DD-r²SCANH with spin-orbit coupling predicts that AlNb3P6O24 [R3] has a theoretical band gap of 6.08 eV. HSE06 hybrid DFT gives Cu2ThI6 (copper thorium iodide) [C2/m] a theoretical band gap of 3.19 eV. r²SCAN+rVV10 gives Bi7InS12 (bismuth indium sulfide) [Pm] a theoretical band gap of 1.44 eV. r2SCAN meta-GGA predicts that Rb3Ta5O14 [P-62m] has a theoretical band gap of 2.79 eV. DFT (PBEsol) predicts that Ba2Mg3Bi3 [P63/mcm] has a theoretical band gap of 0.00 eV. HSE06 hybrid DFT gives ordered NaMg2In0.8Ga0.2Te4 [Pmn21] a theoretical band gap of 2.71 eV. GW (G₀W₀@r²SCAN) predicts that LiNd5S8 [I-4] (remark: 4f levels left out) has a theoretical band gap of 3.18 eV. r²SCAN+rVV10 predicts that BPS3 [R-3] has a theoretical band gap of 3.01 eV. r2SCAN meta-GGA gives Ta2B2Bi [Pmmn] a theoretical band gap of 0.00 eV. HSEsol predicts that GaScCaSrO5 [Cm] has a theoretical band gap of 4.50 eV. r²SCAN+D4 gives VIO5 [P21] a theoretical band gap of 2.60 eV. HSE06 hybrid DFT predicts that Bi4Ga2O9 (bismuth gallium oxide) [P21/c] has a theoretical band gap of 3.83 eV. HSE06 hybrid DFT gives ordered RbInTe1.5Se0.5 [Fmm2] a theoretical band gap of 2.09 eV. G0W0 with spin-orbit coupling predicts that Ti3Sr4GeO12 [P4/m] has a theoretical band gap of 3.81 eV. HSE06 hybrid DFT gives BiTeSe [C2/m] a theoretical band gap of 0.68 eV. r2SCAN meta-GGA predicts that PbLu5Y6O18 (lead lutetium yttrium oxide) [Pm] has a theoretical band gap of 1.47 eV.